Q: What does DD-PBE0 on HSE06 geometries give for substitutional yttrium (Y_Si) in diamond cubic elemental silicon in Fd-3m, cubic (charge 0, spin 1/2, about C1 symmetry, nucleus: Si with 4 Si at 2.32 to 2.37 Å, 2.32 Å from the atom with the most spin) (remark: sensitive to the k-mesh; the isotropic part lacks core polarization)?
A: The A_iso(²⁹Si) is -36.6 MHz and the A_dip(²⁹Si) (A∥ = A_iso + 2A_dip) is -2.45 MHz.